DFT results

| Formula | Case | Theory | Remark | Isotropic ²⁹Si hyperfine coupling a [MHz] | Axial ²⁹Si hyperfine coupling b (A∥ = a + 2b) [MHz] |
|---|---|---|---|---|---|
| silicon-I | C–vacancy pair (C(Si)–V(Si)), charge +1, spin 1/2, about C3v symmetry, nucleus: Si with 4 Si at 2.35 to 2.36 Å, 4.06 Å from the atom with the most spin, mean of 3 alike | r2SCAN on HSE06 geometries | sensitive to the k-mesh; the isotropic part lacks core polarization | 4.21 | -0.59 |